Relaxed structures from a DFT study of HCl adsorbed on Ru(0001) precovered with 5.9 Cl per nm²

They can include metastable forms and reference structures, such as a clean host or a free molecule. Learned potentials proposed many of the starting structures, and made any amorphous part.

A slab (Cl7HRu64), relaxed in rev-vdW-DF2 with the first 32 atoms held:
72
Lattice="10.8425 0 0 -5.4212 9.3898 0 0 0 22.5" pbc="T T F"
Ru 0 1.565 6
Ru 2.711 1.565 6
Ru 5.421 1.565 6
Ru 8.132 1.565 6
Ru -1.355 3.912 6
Ru 1.355 3.912 6
Ru 4.066 3.912 6
Ru 6.777 3.912 6
Ru -2.711 6.26 6
Ru 0 6.26 6
Ru 2.711 6.26 6
Ru 5.421 6.26 6
Ru -4.066 8.607 6
Ru -1.355 8.607 6
Ru 1.355 8.607 6
Ru 4.066 8.607 6
Ru 1.355 0.783 8.138
Ru 4.066 0.783 8.138
Ru 6.777 0.783 8.138
Ru 9.487 0.783 8.138
Ru 0 3.13 8.138
Ru 2.711 3.13 8.138
Ru 5.421 3.13 8.138
Ru 8.132 3.13 8.138
Ru -1.355 5.477 8.138
Ru 1.355 5.477 8.138
Ru 4.066 5.477 8.138
Ru 6.777 5.477 8.138
Ru -2.711 7.825 8.138
Ru 0 7.825 8.138
Ru 2.711 7.825 8.138
Ru 5.421 7.825 8.138
Ru 0.004 1.572 10.267
Ru 2.724 1.571 10.287
Ru 5.417 1.558 10.271
Ru 8.136 1.556 10.261
Ru -1.347 3.912 10.272
Ru 1.362 3.9 10.281
Ru 4.06 3.912 10.285
Ru 6.785 3.918 10.269
Ru -2.703 6.255 10.294
Ru -0.005 6.258 10.271
Ru 2.725 6.253 10.265
Ru 5.426 6.252 10.27
Ru -4.055 8.594 10.269
Ru -1.354 8.608 10.268
Ru 1.362 8.605 10.268
Ru 4.069 8.608 10.264
Ru 4.056 0.743 12.341
Ru 1.333 0.783 12.301
Ru 6.785 0.796 12.315
Ru 9.504 0.774 12.316
Ru 5.431 3.104 12.307
Ru 8.113 3.108 12.31
Ru -0.03 3.155 12.33
Ru -1.354 5.437 12.344
Ru 1.381 5.5 12.294
Ru 4.109 5.488 12.337
Ru 6.755 5.493 12.34
Ru -2.679 7.839 12.336
Ru 0.019 7.822 12.323
Ru 2.702 7.815 12.312
Ru 5.418 7.844 12.316
Ru 2.709 3.128 12.368
Cl 10.783 0.075 14.276
Cl 6.782 2.266 14.271
Cl 1.469 7.063 14.277
Cl 5.427 5.588 14.39
Cl -1.887 8.913 14.387
Cl -0.661 4.21 14.455
Cl 2.602 3.19 14.889
H 1.361 3.674 14.974

A slab (Cl7HRu64), relaxed in rev-vdW-DF2 with the first 32 atoms held:
72
Lattice="10.8425 0 0 -5.4212 9.3898 0 0 0 22.5" pbc="T T F"
Ru 0 1.565 6
Ru 2.711 1.565 6
Ru 5.421 1.565 6
Ru 8.132 1.565 6
Ru -1.355 3.912 6
Ru 1.355 3.912 6
Ru 4.066 3.912 6
Ru 6.777 3.912 6
Ru -2.711 6.26 6
Ru 0 6.26 6
Ru 2.711 6.26 6
Ru 5.421 6.26 6
Ru -4.066 8.607 6
Ru -1.355 8.607 6
Ru 1.355 8.607 6
Ru 4.066 8.607 6
Ru 1.355 0.783 8.138
Ru 4.066 0.783 8.138
Ru 6.777 0.783 8.138
Ru 9.487 0.783 8.138
Ru 0 3.13 8.138
Ru 2.711 3.13 8.138
Ru 5.421 3.13 8.138
Ru 8.132 3.13 8.138
Ru -1.355 5.477 8.138
Ru 1.355 5.477 8.138
Ru 4.066 5.477 8.138
Ru 6.777 5.477 8.138
Ru -2.711 7.825 8.138
Ru 0 7.825 8.138
Ru 2.711 7.825 8.138
Ru 5.421 7.825 8.138
Ru 0.003 1.572 10.268
Ru 2.723 1.572 10.288
Ru 5.416 1.558 10.271
Ru 8.135 1.557 10.26
Ru -1.348 3.912 10.272
Ru 1.362 3.901 10.282
Ru 4.06 3.911 10.285
Ru 6.785 3.919 10.269
Ru -2.703 6.255 10.294
Ru -0.005 6.257 10.271
Ru 2.724 6.253 10.265
Ru 5.426 6.253 10.269
Ru -4.055 8.594 10.27
Ru -1.355 8.609 10.268
Ru 1.362 8.606 10.268
Ru 4.069 8.608 10.264
Ru 4.056 0.743 12.341
Ru 1.333 0.783 12.303
Ru 6.784 0.796 12.315
Ru 9.502 0.774 12.316
Ru 5.431 3.104 12.308
Ru 8.112 3.109 12.311
Ru -0.03 3.155 12.33
Ru -1.355 5.437 12.344
Ru 1.381 5.5 12.295
Ru 4.109 5.488 12.337
Ru 6.755 5.493 12.34
Ru -2.679 7.839 12.337
Ru 0.019 7.822 12.322
Ru 2.702 7.816 12.312
Ru 5.417 7.844 12.316
Ru 2.709 3.129 12.368
Cl 10.775 0.075 14.276
Cl 6.781 2.266 14.27
Cl 1.463 7.069 14.277
Cl 5.427 5.593 14.389
Cl -1.913 8.929 14.389
Cl -0.666 4.213 14.456
Cl 2.595 3.204 14.891
H 1.354 3.687 14.969

A slab (Cl7HRu64), relaxed in rev-vdW-DF2 with the first 32 atoms held:
72
Lattice="10.8425 0 0 -5.4212 9.3898 0 0 0 22.5" pbc="T T F"
Ru 0 1.565 6
Ru 2.711 1.565 6
Ru 5.421 1.565 6
Ru 8.132 1.565 6
Ru -1.355 3.912 6
Ru 1.355 3.912 6
Ru 4.066 3.912 6
Ru 6.777 3.912 6
Ru -2.711 6.26 6
Ru 0 6.26 6
Ru 2.711 6.26 6
Ru 5.421 6.26 6
Ru -4.066 8.607 6
Ru -1.355 8.607 6
Ru 1.355 8.607 6
Ru 4.066 8.607 6
Ru 1.355 0.783 8.138
Ru 4.066 0.783 8.138
Ru 6.777 0.783 8.138
Ru 9.487 0.783 8.138
Ru 0 3.13 8.138
Ru 2.711 3.13 8.138
Ru 5.421 3.13 8.138
Ru 8.132 3.13 8.138
Ru -1.355 5.477 8.138
Ru 1.355 5.477 8.138
Ru 4.066 5.477 8.138
Ru 6.777 5.477 8.138
Ru -2.711 7.825 8.138
Ru 0 7.825 8.138
Ru 2.711 7.825 8.138
Ru 5.421 7.825 8.138
Ru 0.005 1.562 10.26
Ru 2.723 1.551 10.268
Ru 5.422 1.567 10.268
Ru 8.136 1.56 10.271
Ru -1.357 3.906 10.26
Ru 1.361 3.918 10.266
Ru 4.078 3.92 10.287
Ru 6.772 3.906 10.283
Ru -2.697 6.261 10.268
Ru 0.001 6.261 10.271
Ru 2.717 6.25 10.278
Ru 5.415 6.257 10.282
Ru -4.059 8.605 10.269
Ru -1.348 8.609 10.292
Ru 1.354 8.606 10.275
Ru 4.077 8.605 10.262
Ru 1.361 0.807 12.318
Ru 4.085 0.79 12.338
Ru 6.781 0.788 12.343
Ru 9.486 0.765 12.313
Ru 0.015 3.118 12.307
Ru 2.693 3.121 12.301
Ru 5.415 3.108 12.34
Ru 8.154 3.148 12.324
Ru -1.368 5.433 12.322
Ru 1.323 5.504 12.322
Ru 6.766 5.495 12.312
Ru -2.725 7.827 12.327
Ru 0 7.783 12.343
Ru 2.74 7.849 12.298
Ru 5.452 7.83 12.322
Ru 4.053 5.472 12.367
Cl 5.135 1.731 14.339
Cl 1.355 2.335 14.265
Cl -4.071 7.214 14.282
Cl 2.938 9.347 14.299
Cl -2.147 4.283 14.381
Cl 0.723 6.583 14.457
Cl 3.893 5.449 14.89
H 2.672 5.995 14.963

A slab (Cl7HRu64), relaxed in rev-vdW-DF2 with the first 32 atoms held:
72
Lattice="10.8425 0 0 -5.4212 9.3898 0 0 0 22.5" pbc="T T F"
Ru 0 1.565 6
Ru 2.711 1.565 6
Ru 5.421 1.565 6
Ru 8.132 1.565 6
Ru -1.355 3.912 6
Ru 1.355 3.912 6
Ru 4.066 3.912 6
Ru 6.777 3.912 6
Ru -2.711 6.26 6
Ru 0 6.26 6
Ru 2.711 6.26 6
Ru 5.421 6.26 6
Ru -4.066 8.607 6
Ru -1.355 8.607 6
Ru 1.355 8.607 6
Ru 4.066 8.607 6
Ru 1.355 0.783 8.138
Ru 4.066 0.783 8.138
Ru 6.777 0.783 8.138
Ru 9.487 0.783 8.138
Ru 0 3.13 8.138
Ru 2.711 3.13 8.138
Ru 5.421 3.13 8.138
Ru 8.132 3.13 8.138
Ru -1.355 5.477 8.138
Ru 1.355 5.477 8.138
Ru 4.066 5.477 8.138
Ru 6.777 5.477 8.138
Ru -2.711 7.825 8.138
Ru 0 7.825 8.138
Ru 2.711 7.825 8.138
Ru 5.421 7.825 8.138
Ru 0.002 1.565 10.265
Ru 2.721 1.553 10.269
Ru 5.423 1.564 10.269
Ru 8.14 1.564 10.264
Ru -1.353 3.906 10.263
Ru 1.358 3.922 10.267
Ru 4.078 3.917 10.282
Ru 6.774 3.906 10.267
Ru 2.72 6.247 10.288
Ru -2.701 6.267 10.272
Ru 0.009 6.26 10.27
Ru 5.414 6.26 10.285
Ru -4.064 8.6 10.27
Ru -1.351 8.61 10.293
Ru 1.35 8.604 10.269
Ru 4.079 8.599 10.268
Ru 1.352 0.8 12.317
Ru 4.1 0.801 12.344
Ru 6.804 0.773 12.314
Ru 9.474 0.775 12.314
Ru 0.014 3.122 12.315
Ru 2.683 3.134 12.296
Ru 5.418 3.085 12.328
Ru 8.135 3.143 12.313
Ru -1.364 5.459 12.316
Ru 1.328 5.509 12.338
Ru 6.787 5.451 12.304
Ru -2.736 7.844 12.34
Ru -0.002 7.793 12.337
Ru 2.733 7.844 12.303
Ru 5.46 7.834 12.341
Ru 4.069 5.472 12.368
Cl 8.196 0.042 14.269
Cl 1.281 2.427 14.275
Cl 8.092 4.593 14.277
Cl 0.553 6.585 14.389
Cl -4.071 7.949 14.391
Cl 4.816 2.015 14.455
Cl 4.068 5.342 14.887
H 4.272 4.025 14.971
